Simulation summary

amorphous mixed oxide of indium, gallium and zinc in the atomic proportions 2:1:3, O atom (bonded to 2 In and 2 Zn at 1.97 to 2.22 Å), defect-free, quenched sample 4 by r²SCAN (remark: such values missed their lab check; a learned potential made the glass) -> ¹⁷O quadrupole coupling C_Q (eQV_zz/h) -2.15 MHz, ηQ 0.66
amorphous In-Ga oxide (In:Ga = 2:1), O atom (bonded to 4 In at 2.13 to 2.26 Å), defect-free, quenched sample 5 by r²SCAN (remark: such values missed their lab check; a learned potential made the glass) -> ¹⁷O quadrupole coupling C_Q (eQV_zz/h) 2.05 MHz, ηQ 0.12
amorphous mixed oxide of indium, gallium and zinc in the atomic proportions 1:2:1, O atom (bonded to 2 In and 2 Ga; 3.63 Å from the defect) at an O vacancy (charge +2; the missing O was bonded to 2 In, 1 Ga and 1 Zn; nearest metals In at 2.3 Å, In at 2.5 Å, Ga at 2.5 Å, Zn at 2.5 Å and In at 3.3 Å) by LAK on r2SCAN geometries (remark: such values missed their lab check; a learned potential made the glass) -> ¹⁷O quadrupole coupling C_Q (eQV_zz/h) 1.99 MHz
Ga-Zn-O in the amorphous phase (Ga:Zn at. ratio 1:5), O atom (bonded to 4 Zn; 3.01 Å from the defect) at interstitial H (charge -1; as H on metal; nearest metals Zn at 1.6 Å, Zn at 1.7 Å, Zn at 3.1 Å, Zn at 3.5 Å and Ga at 3.5 Å) by HSE06 on r2SCAN geometries (remark: such values missed their lab check; a learned potential made the glass; usually not the lowest form at this charge; includes a lasting rearrangement of the glass) -> ¹⁷O quadrupole coupling C_Q (eQV_zz/h) 2.36 MHz
amorphous mixed oxide of indium, gallium and zinc in the atomic proportions 1:4:1, O atom (bonded to 3 Ga; 2.79 Å from the defect) at an O vacancy holding one H (charge +1; as H on metal; the missing O was bonded to 1 In, 1 Ga and 1 Zn; nearest metals Ga at 1.9 Å, In at 2.2 Å, Zn at 2.2 Å, Ga at 3.4 Å and Ga at 3.6 Å) by HSE06 on r2SCAN geometries (remark: such values missed their lab check; a learned potential made the glass) -> ¹⁷O quadrupole coupling C_Q (eQV_zz/h) 5.48 MHz
Ga-Zn-O in the amorphous phase (Ga:Zn at. ratio 1:1), O atom (bonded to 1 Ga and 2 Zn; 2.37 Å from the defect) at an O vacancy (charge +2; the missing O was bonded to 2 Ga and 2 Zn; nearest metals Ga at 1.8 Å, Ga at 2.0 Å, Zn at 2.1 Å, Zn at 2.6 Å and Zn at 3.4 Å) by LAK on r2SCAN geometries (remark: such values missed their lab check; a learned potential made the glass) -> ¹⁷O quadrupole coupling C_Q (eQV_zz/h) 4.72 MHz
amorphous mixed oxide of indium, gallium and zinc in the atomic proportions 3:2:1, O atom (of a hydroxyl; neighbours Zn at 2.01 Å (which has 4 O), Ga at 2.03 Å (5 O), Zn at 2.12 Å (4 O); H at 0.992 Å; 0.99 Å from the defect) at interstitial H (charge +1; as a hydroxyl; nearest metals Ga at 2.4 Å, Zn at 2.4 Å, Zn at 2.6 Å, In at 2.6 Å and In at 2.7 Å) by LAK on r2SCAN geometries (remark: such values missed their lab check; a learned potential made the glass) -> ¹⁷O quadrupole coupling C_Q (eQV_zz/h) -4.84 MHz, ηQ 0.66
amorphous mixed oxide of indium, gallium and zinc in the atomic proportions 5:1:6, O atom (bonded to 1 In, 1 Ga and 2 Zn; 3.72 Å from the defect) at interstitial H (charge -1; as H on metal; nearest metals Zn at 1.6 Å, In at 2.0 Å, Zn at 2.4 Å, Zn at 2.6 Å and Zn at 3.2 Å) by LAK on r2SCAN geometries (remark: such values missed their lab check; a learned potential made the glass; usually not the lowest form at this charge; includes a lasting rearrangement of the glass) -> ¹⁷O quadrupole coupling C_Q (eQV_zz/h) 1.56 MHz
Ga-Zn-O in the amorphous phase (Ga:Zn at. ratio 1:2), O atom (bonded to 1 Ga and 2 Zn; to 2 Ga and 2 Zn without the defect; 1.92 Å from the defect) at an O vacancy (charge +2; the missing O was bonded to 1 Ga and 3 Zn; nearest metals Zn at 2.3 Å, Zn at 2.4 Å, Zn at 2.7 Å, Ga at 3.0 Å and Ga at 3.5 Å) by HSE06 on r2SCAN geometries (remark: such values missed their lab check; a learned potential made the glass) -> ¹⁷O quadrupole coupling C_Q (eQV_zz/h) 5.08 MHz
Ga-Zn-O in the amorphous phase (Ga:Zn at. ratio 5:1), O atom (bonded to 2 Ga and 1 Zn; 2.88 Å from the defect) at an O vacancy (charge 0; the missing O was bonded to 3 Ga; nearest metals Ga at 1.5 Å, Ga at 1.7 Å, Ga at 2.9 Å, Ga at 3.0 Å and Zn at 3.5 Å) by LAK on r2SCAN geometries (remark: such values missed their lab check; a learned potential made the glass) -> ¹⁷O quadrupole coupling C_Q (eQV_zz/h) 4.89 MHz
amorphous Ga-Zn oxide (Ga:Zn = 2:1), O atom (bonded to 2 Ga and 1 Zn; to 3 Ga without the defect; 1.75 Å from the defect) at an O vacancy (charge +2; the missing O was bonded to 2 Ga and 1 Zn; nearest metals Zn at 1.9 Å, Ga at 2.5 Å, Ga at 2.8 Å, Ga at 2.8 Å and Ga at 3.2 Å) by r²SCAN (remark: such values missed their lab check; a learned potential made the glass) -> ¹⁷O quadrupole coupling C_Q (eQV_zz/h) 5.67 MHz, ηQ 0.36
In-Ga-O in the amorphous phase (In:Ga at. ratio 3:1), O atom (bonded to 1 In and 2 Ga; to 2 Ga without the defect; 2.45 Å from the defect) at interstitial H (charge -1; as H on metal; nearest metals Ga at 1.7 Å, In at 2.3 Å, Ga at 2.9 Å, Ga at 3.2 Å and In at 3.3 Å) by r²SCAN (remark: such values missed their lab check; a learned potential made the glass; usually not the lowest form at this charge) -> ¹⁷O quadrupole coupling C_Q (eQV_zz/h) -3.27 MHz, ηQ 0.80
In-Ga-O in the amorphous phase (In:Ga at. ratio 1:1), O atom (bonded to 1 In and 2 Ga; 2.93 Å from the defect) at an O vacancy holding one H (charge -1; as H on metal; the missing O was bonded to 1 In and 2 Ga; nearest metals Ga at 1.6 Å, Ga at 1.6 Å, In at 2.3 Å, In at 3.4 Å and Ga at 3.6 Å) by LAK on r2SCAN geometries (remark: such values missed their lab check; a learned potential made the glass; metals trap two of the electrons, and in HSE06 such forms are almost never as stable as charge +1) -> ¹⁷O quadrupole coupling C_Q (eQV_zz/h) 4.60 MHz
amorphous In-Zn oxide (In:Zn = 1:2), O atom (bonded to 4 Zn; 3.04 Å from the defect) at an O vacancy holding one H (charge -1; as H on metal; the missing O was bonded to 4 Zn; nearest metals Zn at 1.8 Å, Zn at 1.8 Å, Zn at 2.0 Å, Zn at 2.1 Å and Zn at 2.9 Å) by LAK on r2SCAN geometries (remark: such values missed their lab check; a learned potential made the glass; it may ionize in a larger cell; metals trap two of the electrons, and in HSE06 such forms are almost never as stable as charge +1) -> ¹⁷O quadrupole coupling C_Q (eQV_zz/h) -1.51 MHz
In-Zn-O in the amorphous phase (In:Zn at. ratio 5:1), O atom (bonded to 3 In and 1 Zn; 3.11 Å from the defect) at an O vacancy holding one H (charge +1; as H on metal; the missing O was bonded to 3 In; nearest metals In at 1.9 Å, In at 2.0 Å, In at 2.1 Å, Zn at 3.5 Å and In at 3.5 Å) by HSE06 on r2SCAN geometries (remark: such values missed their lab check; a learned potential made the glass) -> ¹⁷O quadrupole coupling C_Q (eQV_zz/h) 1.09 MHz
In-Zn-O in the amorphous phase (In:Zn at. ratio 1:3), O atom (bonded to 2 In and 2 Zn; 3.14 Å from the defect) at an O vacancy (charge +2; the missing O was bonded to 1 In and 3 Zn; nearest metals Zn at 2.3 Å, In at 2.3 Å, Zn at 2.6 Å, Zn at 2.7 Å and Zn at 2.7 Å) by LAK on r2SCAN geometries (remark: such values missed their lab check; a learned potential made the glass; the sign means little, as η is near 1) -> ¹⁷O quadrupole coupling C_Q (eQV_zz/h) 0.90 MHz
In-Zn-O in the amorphous phase (In:Zn at. ratio 1:1), O atom (bonded to 3 In and 1 Zn at 2.06 to 2.16 Å), defect-free, quenched sample 5 by HSE06 on r2SCAN geometries (remark: such values missed their lab check; a learned potential made the glass) -> ¹⁷O quadrupole coupling C_Q (eQV_zz/h) -3.61 MHz
In-Zn-O in the amorphous phase (In:Zn at. ratio 1:5), O atom (bonded to 4 Zn; 3.86 Å from the defect) at an O vacancy holding two H (charge +2; as one H on metal and a hydroxyl; the missing O was bonded to 4 Zn; nearest metals Zn at 1.7 Å, Zn at 2.0 Å, Zn at 2.2 Å, Zn at 2.6 Å and In at 3.1 Å) by r²SCAN (remark: such values missed their lab check; a learned potential made the glass; includes a lasting rearrangement of the glass; the sign means little, as η is near 1) -> ¹⁷O quadrupole coupling C_Q (eQV_zz/h) -2.10 MHz, ηQ 0.95
In2O3 in the amorphous state, O atom (bonded to 4 In; 2.98 Å from the defect) at an O vacancy (charge 0; the missing O was bonded to 4 In; nearest metals In at 2.0 Å, In at 2.1 Å, In at 2.3 Å, In at 2.8 Å and In at 3.4 Å) by LAK on r2SCAN geometries (remark: such values missed their lab check; a learned potential made the glass; the structure isn't a minimum in HSE06; it may ionize in a larger cell) -> ¹⁷O quadrupole coupling C_Q (eQV_zz/h) -2.32 MHz
amorphous Ga2O3, O atom (bonded to 3 Ga; 3.08 Å from the defect) (the higher in coupling of 2 such) at an O vacancy holding one H (charge +1; as H on metal; the missing O was bonded to 3 Ga; nearest metals Ga at 1.6 Å, Ga at 2.8 Å, Ga at 3.0 Å, Ga at 3.1 Å and Ga at 3.3 Å) by r²SCAN (remark: such values missed their lab check; a learned potential made the glass) -> ¹⁷O quadrupole coupling C_Q (eQV_zz/h) 6.51 MHz, ηQ 0.17
amorphous In-Ga-Zn oxide (In:Ga:Zn = 4:1:1), O atom (bonded to 3 In and 1 Zn at 2.00 to 2.18 Å), defect-free, quenched sample 5 by HSE06 on r2SCAN geometries (remark: such values missed their lab check; a learned potential made the glass) -> ¹⁷O quadrupole coupling C_Q (eQV_zz/h) 1.73 MHz
amorphous mixed oxide of indium, gallium and zinc in the atomic proportions 1:1:4, O atom (bonded to 1 Ga and 2 Zn; 3.26 Å from the defect) at interstitial H (charge -1; as a hydroxyl; nearest metals Ga at 2.5 Å, Zn at 2.6 Å, Zn at 2.6 Å, Zn at 2.9 Å and Ga at 2.9 Å) by r²SCAN (remark: such values missed their lab check; a learned potential made the glass; it may ionize in a larger cell; metals trap two of the electrons, and in HSE06 such forms are almost never as stable as charge +1) -> ¹⁷O quadrupole coupling C_Q (eQV_zz/h) 4.93 MHz, ηQ 0.18
amorphous In-Ga-Zn oxide (In:Ga:Zn = 2:3:1), O atom (bonded to 1 In and 2 Ga at 1.84 to 2.26 Å), defect-free, quenched sample 3 by r²SCAN (remark: such values missed their lab check; a learned potential made the glass) -> ¹⁷O quadrupole coupling C_Q (eQV_zz/h) 6.33 MHz, ηQ 0.42
In-Ga-O in the amorphous phase (In:Ga at. ratio 1:5), O atom (bonded to 1 In and 2 Ga; 3.35 Å from the defect) at an O vacancy holding one H (charge -1; as H on metal; the missing O was bonded to 3 Ga; nearest metals Ga at 1.7 Å, Ga at 1.8 Å, Ga at 2.2 Å, In at 3.2 Å and Ga at 3.4 Å) by LAK on r2SCAN geometries (remark: such values missed their lab check; a learned potential made the glass; metals trap two of the electrons, and in HSE06 such forms are almost never as stable as charge +1) -> ¹⁷O quadrupole coupling C_Q (eQV_zz/h) 5.66 MHz
amorphous In-Ga-Zn oxide (In:Ga:Zn = 1:3:6), O atom (bonded to 1 Ga and 3 Zn at 1.88 to 2.10 Å) (the lower in coupling of 2 such), defect-free, quenched sample 8 by HSE06 on r2SCAN geometries (remark: such values missed their lab check; a learned potential made the glass) -> ¹⁷O quadrupole coupling C_Q (eQV_zz/h) -2.00 MHz
In-Zn-O in the amorphous phase (In:Zn at. ratio 2:1), O atom (bonded to 3 In; to 3 In and 1 Zn without the defect; 2.75 Å from the defect) at an O vacancy (charge 0; the missing O was bonded to 3 In; nearest metals In at 1.7 Å, In at 2.3 Å, In at 2.5 Å, In at 3.0 Å and In at 3.2 Å) by HSE06 on r2SCAN geometries (remark: such values missed their lab check; a learned potential made the glass; the structure isn't a minimum in HSE06) -> ¹⁷O quadrupole coupling C_Q (eQV_zz/h) 4.50 MHz
amorphous mixed oxide of indium, gallium and zinc in the atomic proportions 2:1:2, O atom (bonded to 3 In and 1 Ga at 2.00 to 2.40 Å), defect-free, quenched sample 7 by r²SCAN (remark: such values missed their lab check; a learned potential made the glass) -> ¹⁷O quadrupole coupling C_Q (eQV_zz/h) 2.19 MHz, ηQ 0.42
In-Ga-O in the amorphous phase (In:Ga at. ratio 1:2), O atom (bonded to 2 In and 2 Ga; 3.95 Å from the defect) at an O vacancy (charge +2; the missing O was bonded to 2 In and 2 Ga; nearest metals Ga at 2.3 Å, In at 2.4 Å, Ga at 2.4 Å, In at 2.4 Å and Ga at 3.3 Å) by HSE06 on r2SCAN geometries (remark: such values missed their lab check; a learned potential made the glass) -> ¹⁷O quadrupole coupling C_Q (eQV_zz/h) -3.42 MHz